Computed values

Compound  Symmetry  Case  Method  Remark  Result
aluminum nitride  -  substitutional Fe impurity at the Al site, most stable configuration of each charge state  DFT-HSE06  not checked against measurements  P_min (q = -1, E_F at VBM), lowest principal value of the elastic dipole tensor P_ij (P > 0 for expansion) 0.5 eV; intermediate principal value of the elastic dipole tensor (positive = expansive) for charge state -1, Fermi level at the VBM 10.6 eV; largest principal elastic dipole component, q = -1, Fermi level referenced to and set at the VBM (positive sign for lattice dilation) 10.6 eV
CaAg2Ge2  I4/mmm, tetragonal  -  LAK  not checked against measurements  a-axis ρ₀λ figure of merit in the constant-mean-free-path approximation 18.5 ×10⁻¹⁶ Ω m²; ρ₀λ product along c (constant mean free path approximation) 12.4 ×10⁻¹⁶ Ω m²; orientation-averaged ρ₀λ figure of merit in the constant-mean-free-path approximation 15.9 ×10⁻¹⁶ Ω m²